Q: What does r2SCAN+rVV10//rev-vdW-DF2 give for the dissociation of adsorbed HCHO into adsorbed HCO and H on Cl-precovered Mo(110) (8.9 Cl atoms per nm²) (1.12 nm² cell) (remark: the same calculation in rev-vdW-DF2 missed its lab check on clean surfaces' barriers; the layer rearranges into a higher form than its reference, and a lower one may exist)?
A: The energy barrier for the surface reaction from the adsorbed initial state is 0.62 eV, the transition-state energy relative to the separately adsorbed products is 0.83 eV and the difference in gas-referenced transition-state energy between the covered and clean surfaces (covered − clean) is 1.90 eV.